Computed values

HfZrO₄ (hafnium zirconium oxide) in P2₁, No. 4, Sb substituting for Zr, alloy with ordered site occupancies | r2SCAN with HSE06 band edges (remark: this method missed its lab check) | highest stable charge q: 1 e | lowest stable charge state q: -1 e
ScAl7N8 in Cm, Y on Sc's site, an ordered alloy | HSE06 | highest stable charge q: 1 e | lowest stable charge state q: 0.00 e
3C-SiC in F-43m, Pt on C's site | r2SCAN with HSE06 band edges | highest stable charge q: 2 e | lowest stable charge state q: 0.00 e
anatase TiO₂, Re substituting for Ti | HSE06 | highest stable charge q: 3 e | lowest stable charge state q: 0.00 e
zincblende CdS, Ru substituting for Cd | DD-RSH-CAM | highest stable charge q: 2 e | lowest stable charge state q: 0.00 e
2H-MoSe₂, interstitial O atom | r2SCAN+rVV10 with HSE06 band edges (remark: a lower state may be missing; a charge may not be stable) | highest stable charge q: 0.00 e | lowest stable charge state q: -1 e
GeAsSe in Pnna, No. 52, interstitial N atom | r2SCAN+rVV10 with HSE06 band edges (remark: a lower state may be missing) | highest stable charge q: 1 e | lowest stable charge state q: -1 e
orthorhombic Ta₃N₅, La substituting for Ta, 8f position, CN = 6 (N), average neighbour distance 2.09 Å | r2SCAN with HSE06 band edges | highest stable charge q: 4 e | lowest stable charge state q: -2 e
monoclinic ZrO2 in P21/c, interstitial C | r2SCAN with HSE06 band edges (remark: a further charge may be stable; a lower state may be missing) | highest stable charge q: 4 e | lowest stable charge state q: 0.00 e
GaP (gallium phosphide), C substituting for P | HSE06 (remark: not checked against measurements) | highest stable charge q: 0.00 e | lowest stable charge state q: -1 e
As₂Se₃ in C2/m, No. 12, interstitial Zn atom | HSE06 (remark: a further charge may be stable; a lower state may be missing; this method missed its lab check) | highest stable charge q: 2 e | lowest stable charge state q: 0.00 e
orthorhombic GeSe, interstitial Ru atom | HSE06 (remark: a lower state may be missing; a further charge may be stable; this method missed its lab check) | highest stable charge q: 2 e | lowest stable charge state q: -2 e
GaSb (gallium antimonide), Si substituting for Ga | HSE06 (remark: this method missed its lab check) | highest stable charge q: 1 e | lowest stable charge state q: 0.00 e
h-BN, interstitial Mg atom | r2SCAN+rVV10 with HSE06 band edges (remark: a lower state may be missing; the carriers may be the host's own; a further charge may be stable) | highest stable charge q: 2 e | lowest stable charge state q: 1 e
CuAu-ordered GaAlAs₂, Zn substituting for Ga, alloy with ordered site occupancies | r2SCAN with HSE06 band edges (remark: this method missed its lab check) | highest stable charge q: 0.00 e | lowest stable charge state q: -1 e
alpha-SnO, W substituting for Sn | r2SCAN+rVV10 with HSE06 band edges (remark: a further charge may be stable; this method missed its lab check) | highest stable charge q: 2 e | lowest stable charge state q: 0.00 e